DFT results

## cobalt antimony sulfide (001) surface in No. 198, slab thickness = 11.7 Å
revPBE results
remark: doubtful: it includes the strain energy of another functional's geometry
specific surface energy: 0.93 J/m²

## ZrNiSi2 (100) surface in No. 31, slab thickness = 7.7 Å
PBEsol results
specific surface energy: 1.59 J/m²

## HfZrCu (100) surface in No. 107, slab thickness = 9.5 Å
PBE results
remark: doubtful: it includes the strain energy of another functional's geometry
specific surface energy: 1.92 J/m²

## TiCoSi4 in Amm2, (010) surface, 6.9 Å film
r²SCAN results
specific surface energy: 1.29 J/m²

## MnTiAsSb (11-20) surface in No. 156, slab thickness = 7.5 Å
PBEsol results
remark: doubtful: it includes the strain energy of another functional's geometry
specific surface energy: 1.30 J/m²

## cesium triiodide (001) surface in No. 62, slab thickness = 10.1 Å
PBEsol results
specific surface energy: 0.09 J/m²

## CaMgTe2 in P3m1, (11-20) surface, 4.7 Å film
LAK results
remark: doubtful: it includes the strain energy of another functional's geometry
specific surface energy: 0.22 J/m²

## rock-salt tantalum monocarbide (001) surface in No. 225, slab thickness = 8.9 Å
CHGNet 0.3.0 (machine-learned potential) results
specific surface energy: 0.64 J/m²
expt.: TaC (phase not stated): mean surface energy = 1.29 J/m² (1373 K)

## YHg (110) surface in No. 221, slab thickness = 10.4 Å
r²SCAN results
specific surface energy: 1.03 J/m²

## MnFe2Ni3 (110) surface in No. 47, slab thickness = 8.1 Å
PBEsol results
specific surface energy: 2.42 J/m²

## ordered Ba0.5Sr0.5Ga1.5Al0.5 (11-20) surface in No. 156, slab thickness = 4.4 Å
PBEsol results
specific surface energy: 0.85 J/m²

## L21 CrFe2Al (110) surface, slab thickness = 4.0 Å
PBEsol results
remark: doubtful
specific surface energy: 2.51 J/m²

## Na3Sn in I4/mmm, (100) surface, 9.6 Å film
PBEsol results
specific surface energy: 0.40 J/m²

## PbCdSTe (11-20) surface in No. 160, slab thickness = 8.5 Å
RPBE results
remark: doubtful: it includes the strain energy of another functional's geometry
specific surface energy: 0.00 J/m²

## gallium(III) phosphide (0001) surface in No. 166, slab thickness = 6.4 Å
LDA results
remark: doubtful: it includes the strain energy of another functional's geometry
specific surface energy: 1.19 J/m²
expt.: GaP (F-43m): surface energy = 1.5 J/m² (single crystal, (110) face, indentation bend fracture)

## nickel monosilicide (010) surface in No. 59, slab thickness = 6.5 Å
MACE-MPA-0 (machine-learned potential) results
remark: doubtful
specific surface energy: 1.67 J/m²

## yttrium monophosphide (001) surface in No. 225, slab thickness = 14.0 Å
LDA results
specific surface energy: 0.93 J/m²

## ε-iron monosilicide (001) surface, slab thickness = 6.7 Å
r2SCAN+rVV10 results
remark: doubtful
specific surface energy: 3.02 J/m²

## MnP-type palladium monosilicide (001) surface in No. 62, slab thickness = 15.2 Å
PBE results
remark: doubtful: it includes the strain energy of another functional's geometry
specific surface energy: 1.52 J/m²

## ordered Mg0.5Zn0.5O (100) surface in No. 12, slab thickness = 19.3 Å
AM05 results
remark: doubtful: it includes the strain energy of another functional's geometry
specific surface energy: 1.05 J/m²

## HfMoCN (11-20) surface in No. 156, slab thickness = 7.4 Å
PBE results
remark: doubtful: it includes the strain energy of another functional's geometry
specific surface energy: 2.66 J/m²

## PbSnTe2 (110) surface in No. 123, slab thickness = 13.0 Å
PBE results
remark: doubtful
specific surface energy: 0.05 J/m²

## ScGe in Cmcm, (010) surface, 10.0 Å film
PBEsol results
specific surface energy: 1.15 J/m²

## CoAuSb4 (110) surface in No. 10, slab thickness = 6.3 Å
PBEsol results
specific surface energy: 0.63 J/m²